DFT results

Formula	Symmetry	Case	Method	Remark	Result	measured
Ti3Si3N8	#174	-	PET-OMat-S+D3(BJ) (machine-learned potential)	-	min. optical phonon freq. at Γ (imag. as negative) 87.27 1/cm	-
BaCaTi2O6	Amm2	-1% biaxial strain in the (001) plane	DFT-PBE	-	min. optical phonon freq. at Γ (imag. as negative) 49.74 1/cm; orientationally averaged electronic relative permittivity ε_r,∞ 5.689; polarization-averaged long-wavelength refractive index 2.385	-
TiSiC2	#160	+1.6% uniaxial strain along [0001], other dimensions held	PET-OMAD-S (machine-learned potential)	-	min. optical phonon freq. at Γ (imag. as negative) 162.0 1/cm	-
Si2GeSn	P3m1	-1% biaxial strain in the (0001) plane	GFN1-xTB (tight binding)	-	min. optical phonon freq. at Γ (imag. as negative) 36.57 1/cm	-
Mg3Zn2O5	R-3m	-	rigid-ion Morse (force field)	-	min. optical phonon freq. at Γ (imag. as negative) 113.3 1/cm	-
In4AsN3	#215	+2.25% uniaxial strain along [111]	DFT-PBE	-	min. optical phonon freq. at Γ (imag. as negative) 82.18 1/cm	-
cubic spinel Mn3O4	-	-	SevenNet-0 (machine-learned potential)	-	min. optical phonon freq. at Γ (imag. as negative) -271.3 1/cm	-
hexagonal La2O3	#164	-	MACE-MPA-0 (machine-learned potential)	-	min. optical phonon freq. at Γ (imag. as negative) 91.13 1/cm	-
ZnHgBr4	-	sheet	DFT-PBEsol	-	min. optical phonon freq. at Γ (imag. as negative) 38.96 1/cm	-
Zn6SeSTe4	P3	-	SevenNet-l3i5 (machine-learned potential)	-	min. optical phonon freq. at Γ (imag. as negative) 43.38 1/cm	-
Cd2SSe	#115	+1.2% shear strain between [100] and [001]	Stillinger-Weber (force field)	-	min. optical phonon freq. at Γ (imag. as negative) 118.1 1/cm	-
Ag3FBr2	P-3m1	-	SevenNet-0 (machine-learned potential)	-	min. optical phonon freq. at Γ (imag. as negative) 17.46 1/cm	-
AgTaO3	Pm-3m	-	DFT (LDA)	-	min. optical phonon freq. at Γ (imag. as negative) 67.49 1/cm	-
Mn2SeTe	P-4m2	-	DFT-PBEsol	not the ground state	min. optical phonon freq. at Γ (imag. as negative) 45.30 1/cm	-
BP	-	isolated sheet	PET-OMat-S+D3(BJ) (machine-learned potential)	-	min. optical phonon freq. at Γ (imag. as negative) 293.2 1/cm	-
BaTiO3	Amm2	-	DFT-PBEsol	-	min. optical phonon freq. at Γ (imag. as negative) -76.79 1/cm; orientationally averaged electronic relative permittivity ε_r,∞ 6.032; polarization-averaged long-wavelength refractive index 2.456	refractive index = 2.395 (orthorhombic, at 589 nm, least principal value); BaTiO3 (P4mm): electronic permittivity = 5.8 (square of refractive index)
SbTaO4	Cmmm	-	DFT-PBE	-	min. optical phonon freq. at Γ (imag. as negative) -187.7 1/cm	-
MoSTe	#160	at 1 GPa	DFT (LDA)	-	min. optical phonon freq. at Γ (imag. as negative) 165.2 1/cm	-
auricupride (AuCu3)	-	on the lattice of PdCu3	PW91	-	min. optical phonon freq. at Γ (imag. as negative) 140.4 1/cm	-
cubic SrF2	#225	+0.5% biaxial strain in the (110) plane	DFT-PBE	-	min. optical phonon freq. at Γ (imag. as negative) 188.8 1/cm; orientationally averaged electronic relative permittivity ε_r,∞ 2.211	unstrained SrF2 (fluorite, Fm-3m): electronic permittivity = 2.07
CdZnTe2	#156	-	PET-OMat-S (machine-learned potential)	-	min. optical phonon freq. at Γ (imag. as negative) 33.88 1/cm	-
WSeTe	#187	-1.5% biaxial strain in the (0001) plane	PBE+D3(BJ)	-	min. optical phonon freq. at Γ (imag. as negative) 28.09 1/cm	-
SnGe7	#215	-	MACE-MPA-0 (machine-learned potential)	-	min. optical phonon freq. at Γ (imag. as negative) 65.04 1/cm	-
HfTi3O8	#21	-	DFT-r2SCAN	-	min. optical phonon freq. at Γ (imag. as negative) 76.48 1/cm; orientationally averaged electronic relative permittivity ε_r,∞ 5.425; polarization-averaged long-wavelength refractive index 2.329	-
Zr2InTe3	#164	-	PET-OMat-S (machine-learned potential)	-	min. optical phonon freq. at Γ (imag. as negative) 44.53 1/cm	-
WSTe	#160	-	PBE+D3(BJ)	-	min. optical phonon freq. at Γ (imag. as negative) 152.9 1/cm	-
InGaPAs	#25	+1% biaxial strain in the (100) plane, other dimensions held	DFT-PBE	-	min. optical phonon freq. at Γ (imag. as negative) 66.71 1/cm	-
NiRu3Si8	#221	-	DFT (LDA)	-	min. optical phonon freq. at Γ (imag. as negative) -85.30 1/cm	-
Ge2SeTe	#123	at 0.5 GPa	PET-MAD-S 1.6 (machine-learned potential)	-	min. optical phonon freq. at Γ (imag. as negative) -127.6 1/cm	-
RuNiSi2	#4	-2% uniaxial strain along [001]	MACE-MPA-0 (machine-learned potential)	-	min. optical phonon freq. at Γ (imag. as negative) 107.0 1/cm	-
HfSi5N8	#166	-	DFT-PBEsol	-	min. optical phonon freq. at Γ (imag. as negative) 106.4 1/cm; orientationally averaged electronic relative permittivity ε_r,∞ 6.269; polarization-averaged long-wavelength refractive index 2.504	-
Al2B2N3P	#8	-	PET-MAD-S 1.6 (machine-learned potential)	-	min. optical phonon freq. at Γ (imag. as negative) 77.76 1/cm	-